Calculated properties

Q: What does r2SCAN+rVV10 shifted to the HSE06 gap give for cupric selenite (CuSeO₃) (P2₁/c)?
A: The long-wavelength index of refraction is 1.99, the high-frequency dielectric constant is 3.95, the index of refraction n for 589 nm light is 2.05, the long-wavelength birefringence is 0.233, the optical birefringence at 589 nm is 0.274 and the Abbe's number is 18.

Q: What does r2SCAN meta-GGA give for Zr₅GeSb₃ (P6₃/mcm)?
A: The reflectivity at 450 nm is 42 %, the reflectivity at 550 nm is 48 %, the reflectivity at 633 nm is 55 % and the reflectivity at 650 nm is 55 %.